{"formula": "non-crystalline Al₀.₇Mg₀.₁₄B₀.₀₈Si₀.₀₈Ox", "xc": "r2SCAN", "remark": "a learned potential made the glass", "low-frequency dielectric constant": 8.20}
{"formula": "non-crystalline silicon magnesium aluminum boron oxynitride (Si₀.₄₅Mg₀.₂₉Al₀.₁₇B₀.₀₉O₁.₀₅₃N₀.₃₅₁)", "xc": "r2SCAN", "remark": "a learned potential made the glass", "low-frequency dielectric constant": 7.37}
{"formula": "non-crystalline silicon aluminum oxynitride (Si₀.₉₅Al₀.₀₅O₀.₉₀₇N₀.₇₁₂)", "xc": "r2SCAN", "remark": "a learned potential made the glass", "low-frequency dielectric constant": 5.74}
{"formula": "amorphous Al40Si30Y30 oxynitride with 45% N", "xc": "r2SCAN", "remark": "a learned potential made the glass", "low-frequency dielectric constant": 12.2}
{"formula": "non-crystalline silicon aluminum oxynitride (Si₀.₆₂Al₀.₃₈O₁.₄₃₁N₀.₂₅₃)", "xc": "r2SCAN", "remark": "a learned potential made the glass", "low-frequency dielectric constant": 6.17}
{"formula": "non-crystalline SiAlOx (Si:Al = 78:22)", "xc": "r2SCAN", "remark": "a learned potential made the glass", "low-frequency dielectric constant": 4.40}
{"formula": "non-crystalline Si–Sb–Se (25 at.% Si, 15 at.% Sb and 60 at.% Se)", "xc": "r2SCAN", "remark": "a learned potential made the glass", "low-frequency dielectric constant": 9.43}
{"formula": "amorphous Ge30P10S40Se20", "xc": "r2SCAN", "remark": "a learned potential made the glass", "low-frequency dielectric constant": 8.45}
{"formula": "amorphous Sn35Ge30W20Zn15 oxide", "xc": "r2SCAN", "remark": "a learned potential made the glass", "low-frequency dielectric constant": 11.0}
{"formula": "non-crystalline Zn₀.₅₈Ge₀.₂₃W₀.₁₉Ox", "xc": "r2SCAN", "remark": "a learned potential made the glass", "low-frequency dielectric constant": 11.8}
{"formula": "amorphous Sn78In17Si5 oxide", "xc": "r2SCAN", "remark": "a learned potential made the glass", "low-frequency dielectric constant": 14.0}
{"formula": "amorphous Si oxynitride with 15% N", "xc": "r2SCAN", "remark": "a learned potential made the glass", "low-frequency dielectric constant": 4.49}
{"formula": "amorphous Si85Al15 oxynitride with 20% N", "xc": "r2SCAN", "remark": "a learned potential made the glass", "low-frequency dielectric constant": 5.64}
{"formula": "non-crystalline Zr₀.₅₄Ti₀.₃Nb₀.₁₆Ox", "xc": "r2SCAN", "remark": "a learned potential made the glass", "low-frequency dielectric constant": 27.1}
{"formula": "non-crystalline Si–C–O–H (7 at.% Si, 37 at.% C, 6 at.% O and 50 at.% H, mass density 1.902 g cm⁻³)", "xc": "r2SCAN", "remark": "a learned potential made the glass", "low-frequency dielectric constant": 4.23}
{"formula": "amorphous Ge16As5S63Se16", "xc": "r2SCAN", "remark": "a learned potential made the glass", "low-frequency dielectric constant": 5.95}
{"formula": "amorphous Ta50Ge28La11Si11 oxide", "xc": "r2SCAN", "remark": "a learned potential made the glass", "low-frequency dielectric constant": 12.1}
{"formula": "amorphous Si70Ca30 oxynitride with 49% N", "xc": "r2SCAN", "remark": "a learned potential made the glass", "low-frequency dielectric constant": 9.42}
{"formula": "non-crystalline Ta₀.₅Ti₀.₄₃Nb₀.₀₇Ox", "xc": "r2SCAN", "remark": "a learned potential made the glass", "low-frequency dielectric constant": 22.1}
{"formula": "non-crystalline LaTiOx (La:Ti = 88:12)", "xc": "r2SCAN", "remark": "a learned potential made the glass", "low-frequency dielectric constant": 26.7}
{"formula": "non-crystalline Si₀.₆₈K₀.₂₆Mg₀.₀₆Ox", "xc": "r2SCAN", "remark": "a learned potential made the glass", "low-frequency dielectric constant": 5.64}
{"formula": "non-crystalline silicon boron calcium oxynitride (Si₀.₅₄B₀.₂₅Ca₀.₂₁O₁.₄₀₅N₀.₁₇₄)", "xc": "r2SCAN", "remark": "a learned potential made the glass", "low-frequency dielectric constant": 5.96}
{"formula": "non-crystalline silicon boron oxynitride (Si₀.₅₄B₀.₄₆O₀.₇₀₈N₀.₇₀₈)", "xc": "r2SCAN", "remark": "a learned potential made the glass", "low-frequency dielectric constant": 5.20}
{"formula": "non-crystalline Ti₀.₅Ta₀.₂₆Zr₀.₂₄Ox", "xc": "r2SCAN", "remark": "a learned potential made the glass", "low-frequency dielectric constant": 24.4}
{"formula": "non-crystalline Ge–As–Sb–Te (28 at.% Ge, 22 at.% As, 5 at.% Sb and 45 at.% Te)", "xc": "r2SCAN", "remark": "a learned potential made the glass", "low-frequency dielectric constant": 19.9}
{"formula": "non-crystalline Zn₀.₅Ge₀.₂₂W₀.₁₇Si₀.₁₁Ox", "xc": "r2SCAN", "remark": "a learned potential made the glass", "low-frequency dielectric constant": 10.8}
{"formula": "amorphous Si19Ge10Te57S14", "xc": "r2SCAN", "remark": "a learned potential made the glass", "low-frequency dielectric constant": 14.6}
{"formula": "amorphous Si50B45K5 oxide", "xc": "r2SCAN", "remark": "a learned potential made the glass", "low-frequency dielectric constant": 4.01}
{"formula": "non-crystalline Hf₀.₄Al₀.₃Zr₀.₁₆Ta₀.₁₄Ox", "xc": "r2SCAN", "remark": "a learned potential made the glass", "low-frequency dielectric constant": 17.0}
{"formula": "amorphous Sb35As20Ge10Se35", "xc": "r2SCAN", "remark": "a learned potential made the glass", "low-frequency dielectric constant": 21.6}
{"formula": "non-crystalline silicon-boron-carbon-nitrogen (9 at.% Si, 25 at.% B, 56 at.% C and 10 at.% N, mass density 3.165 g cm⁻³)", "xc": "r2SCAN", "remark": "a learned potential made the glass", "low-frequency dielectric constant": 14.1}
{"formula": "amorphous Zn50W20Ge15Mg15 oxide", "xc": "r2SCAN", "remark": "a learned potential made the glass", "low-frequency dielectric constant": 12.8}